Computed values

We ran r2SCAN+rVV10 on amorphous 44.9Bi2O3·55.1TiO2 (remark: a learned potential made the glass) and found that its ρ is 7.330 g cm⁻³, its Young's modulus E is 70.2 GPa, its cation coordination number (mean) is 5.62, its bond length (mean) is 2.182 angstrom and its energy of formation from the elements is -2.18 eV atom⁻¹.
We ran r²SCAN on amorphous Ge25Te60S15 (remark: a learned potential made the glass) and found that its dielectric constant κ (static) is 21.8.
When amorphous 55.6ZrO2·33.3HfO2·11.1La2O3 is calculated with r²SCAN (remark: a learned potential made the glass), the dielectric constant κ (static) is 25.0.
We ran r²SCAN on amorphous Hf0.62Lu0.38O0.724N0.724 (remark: a learned potential made the glass) and found that its dielectric constant κ (static) is 21.2.
We ran r²SCAN on amorphous Sb40Te10S50 (at.%) (remark: a learned potential made the glass) and found that its dielectric constant κ (static) is 27.0.
We ran r²SCAN on amorphous 87.6ZrO2·9.6Nb2O5·2.8Al2O3 (remark: a learned potential made the glass) and found that its dielectric constant κ (static) is 21.5.
We ran r2SCAN+rVV10 on amorphous 61.3In2O3·38.7HfO2 (remark: a learned potential made the glass) and found that its ρ is 7.543 g cm⁻³, its Young's modulus E is 112 GPa, its cation coordination number (mean) is 5.84, its bond length (mean) is 2.148 angstrom and its energy of formation from the elements is -2.30 eV atom⁻¹.
We ran r²SCAN on amorphous Fe55Co34B11 (remark: a learned potential made the glass) and found that its ρ is 7.872 g cm⁻³, its mean coordination number (MCN) is 12.4, its bond length (mean) is 2.502 angstrom and its energy of formation from the elements is 0.0421 eV atom⁻¹.